Calculated properties

VPt8 (I4/mmm, no. 139) was studied in r2SCAN, where its bulk modulus equals 267 GPa.

BiSc2SbO8 (Cm) was studied in r2SCAN+rVV10, where its bulk modulus equals 180 GPa.

Within PBEsol, LuCuS2 (P3m1, no. 156) is found to have a bulk modulus of 89 GPa.

Within r2SCAN+U, Li2Ni31O32 (P-3m1, no. 164) is found to have a bulk modulus of 203 GPa.

Within r2SCAN, NbS (I4_1md, no. 109) is found to have a bulk modulus of 189 GPa.

Within r2SCAN+rVV10, B2SO6 (C2/m, no. 12) is found to have a bulk modulus of 34 GPa.

Within PBEsol, Pd4GaAl4 (R-3m) is found to have a bulk modulus of 149 GPa.

Within r2SCAN+rVV10, CsNi3In5 (P6/mmm, no. 191) is found to have a bulk modulus of 36 GPa.

CuTa2O6 (Immm, no. 71) was studied in r2SCAN+U, where its bulk modulus equals 204 GPa.

MnAl2GeN4 (Pmn2_1, no. 31) was studied in r2SCAN, where its bulk modulus equals 191 GPa.

Within r2SCAN, Au2Al3Pb (P-3m1, no. 164) is found to have a bulk modulus of 69 GPa.

Ce2ThCmO8 (P4/mmm, no. 123) was studied in r2SCAN, where its bulk modulus equals 187 GPa.

Mg3SnN (Pm-3m, no. 221) was studied in r2SCAN, where its bulk modulus equals 81 GPa.

Mg5PtV12O36 (P-1) was studied in r2SCAN, where its bulk modulus equals 64 GPa.

Within r2SCAN, HfTa3C4 (Pm-3m) is found to have a bulk modulus of 316 GPa.

Within r2SCAN+rVV10, Y4Si3 (I-43d, no. 220) is found to have a bulk modulus of 75 GPa.

NaZn3GaSe5 (P2_12_12_1, no. 19) was studied in r2SCAN+rVV10, where its bulk modulus equals 50 GPa.

Ca2MgPt7P3 (I-4m2) was studied in r2SCAN, where its bulk modulus equals 161 GPa.

Hf2TaW3 (P6_3/mmc, no. 194) was studied in r2SCAN, where its bulk modulus equals 212 GPa.

Within r2SCAN+rVV10, Li2Mg(CO3)2·2H2O (P2_1/c, no. 14) is found to have a bulk modulus of 59 GPa.

Within r2SCAN, LaThB4C2 (Pbam) is found to have a bulk modulus of 173 GPa.

GaHfSe3 (R3m, no. 160) was studied in r2SCAN+rVV10, where its bulk modulus equals 39 GPa.

Within r2SCAN+rVV10, Zn4Sb2Te3 (I4_1/amd, no. 141) is found to have a bulk modulus of 51 GPa.

Within r2SCAN+rVV10, PbHfGe4O12 (C2/m) is found to have a bulk modulus of 223 GPa.